Calculated properties

At the SevenNet-l3i5+D3(BJ) (machine-learned potential) level, AgInTe2 in I-42d shows a bulk modulus B of 39 GPa. In experiments on it, the bulk modulus is 29.6 GPa (chalcopyrite).